4H-SiC (P63mc), Mg on Si's site next to vanadium (V, which isn't a vacancy) on Si's site, 4H polytype, charge -2, spin 1/2, on the quasi-cubic site of Si and the quasi-cubic site of Si, about C1 symmetry, nucleus: Si with 4 C at 1.86 to 1.89 Å, 3.07 Å from the atom with the most spin, mean of 2 alike
functional: HSE06
remark: the isotropic part lacks core polarization
²⁹Si principal hyperfine coupling constant (smallest in magnitude): -29.9 MHz
intermediate-magnitude principal value of the ²⁹Si hyperfine tensor: -30.3 MHz
largest-magnitude principal value of the ²⁹Si hyperfine tensor: -35.0 MHz